Simulation summary

Calculations on the reaction MoF* → Mo* + F* on Mo(111) with optB88-vdW//rev-vdW-DF2 (remark: the same calculation in rev-vdW-DF2 missed its lab check) yield an ETS − EIS, with the adsorbed reactant as initial state of 0.45 eV.
Calculations on scission of surface-bound RuCl₂(CO)₂ into surface-bound RuCl₂(CO) and CO on Ru(0001) predosed with I to 4.9 atoms/nm² (surface cell area 1.02 nm²) with rev-vdW-DF2 (remark: this method missed its lab check on clean surfaces' barriers; the barrier may be too low, as DFT didn't follow the whole path) yield an ETS − EIS, with the adsorbed reactant as initial state of 0.68 eV and an activation energy of the reverse reaction from the separately adsorbed products of 1.84 eV.
Calculations on the reaction Rh(acac)3* → Rh(CH3C(O)CHC(CH2)O)(acac)2* + H* on Rh(111) precovered with 5.1 O per nm² (1.57 nm² cell, acac: acetylacetonate) with rev-vdW-DF2 (remark: this method missed its lab check on clean surfaces' barriers) yield an ETS − EIS, with the adsorbed reactant as initial state of 0.37 eV and a ΔETS relative to the clean surface (gas-phase reference for both) of 0.81 eV.
With r²SCAN+rVV10//rev-vdW-DF2, we obtain for SiCl₄* decomposition to SiCl₃* + Cl* on the Si termination of C49-TiSi₂(021) in the a < c < b cell setting (remark: the same calculation in rev-vdW-DF2 missed its lab check; DFT didn't follow the whole path) an ETS − EIS, with the adsorbed reactant as initial state of 0.63 eV and a transition-state energy relative to the gas-phase reactant of 0.27 eV.